We ran HSE06 hybrid DFT on NaAuS₂ (space group No. 12) and found that its calculated smallest valence-to-conduction band separation at the same k-point is 2.01 eV. When CaNbOF₅ (space group No. 107) is calculated with HSE06 hybrid DFT, the calculated smallest valence-to-conduction band separation at the same k-point is 6.28 eV. We ran HSE06 hybrid DFT on AgLuTe₂ (space group No. 113) and found that its calculated smallest valence-to-conduction band separation at the same k-point is 1.46 eV. When Na2TeO4 (space group Pbam) is calculated with HSE06 hybrid DFT, the calculated smallest valence-to-conduction band separation at the same k-point is 3.47 eV. In the lab, InSeI (tetragonal, I41/a) shows a density of 4.69 g/cm³ (experimental density, not X-ray). We ran HSE06+D3 on indium selenide iodide (space group No. 160) and found that its calculated smallest valence-to-conduction band separation at the same k-point is 1.14 eV, its density is 5.39 g/cm³ and its energy relative to the most stable decomposition products is 23 meV per atom. When actinium sesquioxide (space group No. 164) is calculated with r2SCAN+rVV10, the calculated smallest valence-to-conduction band separation at the same k-point is 4.25 eV. When CsGaSe₂ (space group No. 15) is calculated with HSE06 hybrid DFT, the calculated smallest valence-to-conduction band separation at the same k-point is 3.54 eV. We ran DFT-LDA on Ca2ZnH6 (space group Fm-3m) and found that its calculated smallest valence-to-conduction band separation at the same k-point is 0.32 eV. We ran r2SCAN meta-GGA on Cs₂NbOF₅ (space group No. 107) and found that its calculated smallest valence-to-conduction band separation at the same k-point is 5.09 eV. When LaZnSbO (space group No. 129) is calculated with HSE06 hybrid DFT, the calculated smallest valence-to-conduction band separation at the same k-point is 0.59 eV. We ran HSE06 hybrid DFT on niobium(IV) chloride (space group No. 12) and found that its calculated smallest valence-to-conduction band separation at the same k-point is 2.07 eV. We ran PBE0 on calcium zirconium hexafluoride (space group No. 132) and found that its calculated smallest valence-to-conduction band separation at the same k-point is 9.66 eV and its density is 3.90 g/cm³.